compound  space group  case  theory  remark  result
tantalum silicide TaSi2  P6_222  Re solute, chemical potentials bounded by the elemental phases or spontaneous vacancy formation, competing compounds not considered  RPBE on r2SCAN geometries  not checked against measurements  equilibrium activation energy of diffusion as an interstitial, from its most stable site (Ta-rich) 4.81 eV; equilibrium activation energy of diffusion as an interstitial, from its most stable site (Si-rich) 6.14 eV
tantalum nitride Ta2N  P-31m  Ge solute, chemical potentials bounded by the elemental phases or spontaneous vacancy formation, competing compounds not considered  optB86b-vdW on r2SCAN geometries  not checked against measurements; a lower, disordered structure isn't counted; this route is in doubt  equilibrium activation energy of diffusion as an interstitial, from its most stable site (Ta-rich) 3.71 eV; equilibrium activation energy of diffusion as an interstitial, from its most stable site (N-rich) 5.15 eV
Mo2C  Pbcn  dissolved Ge, rich limits set by the pure elements or spontaneous vacancies, ignoring other compounds  DFT-r2SCAN  not checked against measurements  equilibrium activation energy of diffusion as an interstitial, from its most stable site (Mo-rich) 3.06 eV; equilibrium activation energy of diffusion as an interstitial, from its most stable site (C-rich) 3.31 eV
titanium nitride Ti2N  P4_2/mnm  Re solute, chemical potentials bounded by the elemental phases or spontaneous vacancy formation, competing compounds not considered  optB86b-vdW on r2SCAN geometries  not checked against measurements; a lower, disordered structure isn't counted; this route is in doubt  equilibrium activation energy of diffusion as an interstitial, from its most stable site (Ti-rich) 4.18 eV; equilibrium activation energy of diffusion as an interstitial, from its most stable site (N-rich) 6.35 eV
titanium silicide Ti5Si3  P6_3/mcm  Ga solute, chemical potentials bounded by the elemental phases or spontaneous vacancy formation, competing compounds not considered  PBEsol on r2SCAN geometries  not checked against measurements  equilibrium activation energy of diffusion as an interstitial, from its most stable site (Ti-rich) 3.57 eV; equilibrium activation energy of diffusion as an interstitial, from its most stable site (Si-rich) 2.00 eV
nickel silicide Ni3Si  Pm-3m  Cu solute, chemical potentials bounded by the elemental phases or spontaneous vacancy formation, competing compounds not considered  DFT-r2SCAN  not checked against measurements  equilibrium activation energy of diffusion as an interstitial, from its most stable site (Ni-rich) 4.07 eV; equilibrium activation energy of diffusion as an interstitial, from its most stable site (Si-rich) 4.65 eV
MoC  P-6m2  dissolved Ag, rich limits set by the pure elements or spontaneous vacancies, ignoring other compounds  PBEsol on r2SCAN geometries  not checked against measurements  equilibrium activation energy of diffusion as an interstitial, from its most stable site (Mo-rich) 8.01 eV; equilibrium activation energy of diffusion as an interstitial, from its most stable site (C-rich) 8.46 eV
zirconium silicide ZrSi2  Cmcm  Na solute, chemical potentials bounded by the elemental phases or spontaneous vacancy formation, competing compounds not considered  PBEsol on r2SCAN geometries  not checked against measurements  equilibrium activation energy of diffusion as an interstitial, from its most stable site (Zr-rich) 4.62 eV; equilibrium activation energy of diffusion as an interstitial, from its most stable site (Si-rich) 4.30 eV